Crystal, Symmetry, Case, Method, Remark, Result
AlNbC, "P4/nmm, tetragonal", -, PBEsol, -, lowest optical phonon at the zone centre (negative if imaginary) 124.2 cm⁻¹
BaSrNI, "P-6m2, hexagonal", -, PBEsol, -, bulk modulus 43 GPa
aluminium antimonide, "P6_3/mmc, hexagonal", -2% biaxial strain in the (0001) plane, rMS-RPBEl, doubtful, energy relative to the unstrained cell 3.633 meV/atom
NbHf2N2, "R3m, rhombohedral", -, HSE06, doubtful: it includes the strain energy of another functional's geometry, formation energy -1.2 eV per atom